DFT results

ionizing collision of an electron with a free InHF molecule producing InF + H⁺ + 2e by PBE0-D3(BJ)//ωB97X-D3(BJ) (remark: not checked against measurements) -> thermochemical reaction threshold ΔE(0 K) 14.34 eV
dissociative ionization of gas-phase BrCN by electron impact to give CN⁺ + Br + 2e⁻, parent molecule: cyanogen bromide by B2GP-PLYP-D3(BJ)//ωB97X-D3(BJ) (remark: this method's mean absolute error is over its lab check's limit) -> thermochemical reaction threshold ΔE(0 K) 17.89 eV
the gas-phase dissociative ionization e⁻ + InBr → In + Br⁺ + 2 e⁻ by r²SCAN-D4//ωB97X-D3(BJ) (remark: not checked against measurements) -> thermochemical reaction threshold ΔE(0 K) 15.75 eV
gas-phase dissociative ionization e⁻ + HfBr(NMe2) → Hf(NMe2)⁺ + Br + 2 e⁻ by CCSD(T)//ωB97X-D3(BJ) (remark: not checked against measurements; the spin-orbit correction may lower a closed shell slightly too much; spin-contaminated) -> thermochemical reaction threshold ΔE(0 K) 10.50 eV
gas-phase ion-pair dissociation e⁻ + SnBr3 → SnBr2⁺ + Br⁻ + e⁻ by PBE0-D3(BJ)//ωB97X-D3(BJ) (remark: not checked against measurements) -> thermochemical reaction threshold ΔE(0 K) 7.66 eV
H-loss channel forming SiH2CH2⁻ in DEA to gaseous CH2SiH3, parent molecule: silylmethyl radical by ωB97M-V//ωB97X-D3(BJ) (remark: not checked against measurements) -> thermochemical reaction threshold ΔE(0 K) 2.27 eV
gas-phase ion-pair formation e⁻ + CH2NMe2 → CH3N(CH)CH3⁺ + H⁻ + e⁻, parent molecule: dimethylaminomethyl radical by B2GP-PLYP-D3(BJ)//ωB97X-D3(BJ) (remark: not checked against measurements) -> thermochemical reaction threshold ΔE(0 K) 9.87 eV
gas-phase EI fragmentation pathway AlH2(NH3) + e⁻ → [AlH2]⁺ + NH3 + 2e⁻ by CCSD(T)//ωB97X-D3(BJ) (remark: not checked against measurements) -> thermochemical reaction threshold ΔE(0 K) 8.08 eV
dissociative ionization of gas-phase MnBr(CO)3 by electron impact to give Mn(CO)3⁺ + Br + 2e⁻ by B2GP-PLYP-D3(BJ)//ωB97X-D3(BJ) (remark: not checked against measurements) -> thermochemical reaction threshold ΔE(0 K) 10.85 eV
F-loss channel forming TaF3(NCO)⁻ in DEA to gaseous TaF4(NCO) by PBE0-D3(BJ)//ωB97X-D3(BJ) (remark: not checked against measurements) -> thermochemical reaction threshold ΔE(0 K) 4.06 eV
gas-phase dissociative ionization e⁻ + ZnEt(nPr) → Zn(nPr)⁺ + C2H5 + 2 e⁻ by r²SCAN-D4//ωB97X-D3(BJ) (remark: not checked against measurements) -> thermochemical reaction threshold ΔE(0 K) 9.51 eV
gas-phase dissociative ionization e⁻ + Si(OMe)2(OiPr) → Si(OMe)(OiPr) + OCH3⁺ (rearranged) + 2 e⁻ by PBE0-D3(BJ)//ωB97X-D3(BJ) (remark: not checked against measurements) -> thermochemical reaction threshold ΔE(0 K) 10.13 eV
the gas-phase dissociative ionization e⁻ + VCl3I → VCl2I⁺ + Cl + 2 e⁻ by ωB97M-V//ωB97X-D3(BJ) (remark: not checked against measurements) -> thermochemical reaction threshold ΔE(0 K) 12.10 eV
gas-phase dissociative electron attachment e⁻ + GeHMe → GeH⁻ + CH3 by PBE0-D3(BJ)//ωB97X-D3(BJ) (remark: not checked against measurements) -> thermochemical reaction threshold ΔE(0 K) 1.43 eV
dissociative ionization of gas-phase BCl2(NH2) by electron impact to give BCl(NH2)⁺ + Cl + 2e⁻ by B2GP-PLYP-D3(BJ)//ωB97X-D3(BJ) (remark: not checked against measurements) -> thermochemical reaction threshold ΔE(0 K) 11.90 eV
the gas-phase dissociative ionization e⁻ + GeHEt2 → GeHEt + C2H5⁺ + 2 e⁻ by CCSD(T)//ωB97X-D3(BJ) (remark: not checked against measurements) -> thermochemical reaction threshold ΔE(0 K) 10.08 eV
ionizing collision of an electron with a free AsCl molecule yielding As + Cl⁺ + 2e by PBE0-D3(BJ)//ωB97X-D3(BJ) (remark: not checked against measurements) -> thermochemical reaction threshold ΔE(0 K) 16.20 eV
Cl-loss channel forming SbCl(NCO)⁻ in DEA to gaseous SbCl2(NCO) by B2GP-PLYP-D3(BJ)//ωB97X-D3(BJ) (remark: not checked against measurements) -> thermochemical reaction threshold ΔE(0 K) 1.42 eV
gas-phase dissociative ionization e⁻ + BH(OiPr) → BH⁺ + OiPr + 2 e⁻ by r²SCAN-D4//ωB97X-D3(BJ) (remark: not checked against measurements) -> thermochemical reaction threshold ΔE(0 K) 14.84 eV
ionizing collision of an electron with a free MoF2Cl2 molecule producing MoF2Cl + Cl⁺ + 2e by PBE0-D3(BJ)//ωB97X-D3(BJ) (remark: not checked against measurements) -> thermochemical reaction threshold ΔE(0 K) 16.33 eV
gas-phase ion-pair dissociation e⁻ + SiHFClI → SiHFI⁺ + Cl⁻ + e⁻ by CCSD(T)//ωB97X-D3(BJ) (remark: not checked against measurements) -> thermochemical reaction threshold ΔE(0 K) 8.91 eV
gas-phase ion-pair formation e⁻ + SnMe2(OH) → SnMe(OH)⁺ + CH3⁻ + e⁻ by B2GP-PLYP-D3(BJ)//ωB97X-D3(BJ) (remark: not checked against measurements) -> thermochemical reaction threshold ΔE(0 K) 9.42 eV
ionizing collision of an electron with a free RuOF2 molecule producing RuOF + F⁺ + 2e by CCSD(T)//ωB97X-D3(BJ) (remark: not checked against measurements; some of this molecule's thresholds have a large triples correction; a ground state's spin is unsure) -> thermochemical reaction threshold ΔE(0 K) 21.52 eV
the gas-phase dissociative electron attachment e⁻ + ZnMe(O2CH) → Zn(O2CH)⁻ (rearranged) + CH3 by PBE0-D3(BJ)//ωB97X-D3(BJ) (remark: not checked against measurements) -> thermochemical reaction threshold ΔE(0 K) 1.13 eV